r2SCAN+rVV10 predicts that trigonal ZrSnSe$_4$(0001) (space group No. 164) has a surface energy of 0.15 J/m2. r2SCAN gives tetragonal HfVAs(112) (space group No. 139) a surface energy of 1.57 J/m2.